First-principles data

1. monoclinic hafnium dioxide, pair made of a substitutional S impurity at the O site and a substitutional Si impurity at the Hf site, defect charge +1, S = 1/2, O position (4 × Hf, d_avg = 2.20 Å), ~C1 point symmetry: DD-PBE0 on HSE06 geometries (remark: this charge is never the stable one) total net spin on hafnium atoms 0.04 electrons, total net spin on oxygen atoms 0.48 electrons, total net spin on sulfur atoms 0.48 electrons, total net spin on silicon atoms -0.01 electrons